DFT results

- (11-20)-oriented hexagonal TaCu2 surface (space group P6/mmm, hexagonal), thickness t = 8.4 Å: r²SCAN D(E) averaged from about 0.2 eV below to about 0.2 eV above E_F 0.816 states/eV per atom
- (1 1 0)-oriented tetragonal YScAgCu surface (space group P4mm, tetragonal), thickness t = 4.8 Å: r²SCAN+SOC D(E) averaged from about 0.2 eV below to about 0.2 eV above E_F 1.008 states/eV per atom
- (1 0 0)-oriented tetragonal Lu2Au2In surface (space group P4/mbm, tetragonal), thickness t = 11.6 Å: rMS-RPBEl D(E) averaged from about 0.2 eV below to about 0.2 eV above E_F 0.776 states/eV per atom
- trigonal CoAuIn (space group P3m1, trigonal): HSE06 D(E) averaged from about 0.2 eV below to about 0.2 eV above E_F 0.243 states/eV per atom, spin polarization around the Fermi energy -17.99 %, maximum spin magnetic moment on a single atom 1.948 μ_B
- (0 0 1)-oriented tetragonal Zr4Al surface (space group I4/m, tetragonal), thickness t = 6.4 Å: r²SCAN D(E) averaged from about 0.2 eV below to about 0.2 eV above E_F 1.074 states/eV per atom
- (11-20)-oriented trigonal ZrTiNb2N4 surface (space group P3m1, trigonal), thickness t = 4.5 Å: PBEsol D(E) averaged from about 0.2 eV below to about 0.2 eV above E_F 0.712 states/eV per atom
- (1 0 1)-oriented tetragonal Pd2AgCu3 surface (space group P4/mmm, tetragonal), thickness t = 5.7 Å: HSE06 D(E) averaged from about 0.2 eV below to about 0.2 eV above E_F 0.203 states/eV per atom
- (1 1 0)-oriented tetragonal Ti2W surface (space group I4/mmm, tetragonal), thickness t = 6.8 Å: r²SCAN D(E) averaged from about 0.2 eV below to about 0.2 eV above E_F 1.653 states/eV per atom
- IrNiCuAl, (110)-oriented film, film thickness ~8 Å: PBEsol D(E) averaged from about 0.2 eV below to about 0.2 eV above E_F 0.722 states/eV per atom
- Cu2InSeS2 (space group Cc), (010) surface, 5.8 Å film: PBEsol D(E) averaged from about 0.2 eV below to about 0.2 eV above E_F 0.817 states/eV per atom
- (1 1 0)-oriented orthorhombic SrMgGe3 surface (space group Cmcm, orthorhombic), thickness t = 8.5 Å: r²SCAN D(E) averaged from about 0.2 eV below to about 0.2 eV above E_F 0.274 states/eV per atom
- Ti2Ni2Ga (space group P4/mbm): HSE12s D(E) averaged from about 0.2 eV below to about 0.2 eV above E_F 0.401 states/eV per atom
- (0 1 0)-oriented orthorhombic LaRu2AlO6 surface (space group Pmn2_1, orthorhombic), thickness t = 11.1 Å: r²SCAN D(E) averaged from about 0.2 eV below to about 0.2 eV above E_F 0.720 states/eV per atom
- (1 1 0)-oriented B2 iron monosilicide surface, thickness t = 9.7 Å: HSE06 D(E) averaged from about 0.2 eV below to about 0.2 eV above E_F 0.213 states/eV per atom
- (0001)-oriented rhombohedral Cu2Sn3 surface (space group R-3c, rhombohedral), thickness t = 7.9 Å: HISS (remark: doubtful) D(E) averaged from about 0.2 eV below to about 0.2 eV above E_F 0.500 states/eV per atom
- monoclinic Nb2RuTe4 (space group C2/m, monoclinic): HSE06 D(E) averaged from about 0.2 eV below to about 0.2 eV above E_F 0.277 states/eV per atom
- (0001)-oriented trigonal Ir2In3 surface (space group P-3m1, trigonal), thickness t = 16.5 Å: r²SCAN+SOC D(E) averaged from about 0.2 eV below to about 0.2 eV above E_F 0.518 states/eV per atom
- (1 1 0)-oriented tetragonal Ta3Au surface (space group P4/mmm, tetragonal), thickness t = 9.5 Å: r²SCAN+rVV10 (remark: doubtful) D(E) averaged from about 0.2 eV below to about 0.2 eV above E_F 0.869 states/eV per atom
- VCr (space group Cmmm), (010) surface, 10.4 Å film: PBEsol D(E) averaged from about 0.2 eV below to about 0.2 eV above E_F 0.972 states/eV per atom
- InSn2 (space group I4/mmm), (001) surface, 14.7 Å film: r²SCAN (remark: doubtful) D(E) averaged from about 0.2 eV below to about 0.2 eV above E_F 0.581 states/eV per atom
- MoSi2-type Ti2Pd (space group I4/mmm), (101) surface, 14.7 Å film: AM05 D(E) averaged from about 0.2 eV below to about 0.2 eV above E_F 0.940 states/eV per atom
- CaPdBi, (110)-oriented film, thickness ~7 Å, La replacing the outermost Ca atoms: LDA D(E) averaged from about 0.2 eV below to about 0.2 eV above E_F 0.707 states/eV per atom
- orthorhombic Ba2Cu3O5 (space group Immm, orthorhombic): LDA D(E) averaged from about 0.2 eV below to about 0.2 eV above E_F 0.317 states/eV per atom
- (1 0 0)-oriented monoclinic CaSc2Zn9 surface (space group C2/m, monoclinic), thickness t = 8.5 Å: HISS D(E) averaged from about 0.2 eV below to about 0.2 eV above E_F 0.496 states/eV per atom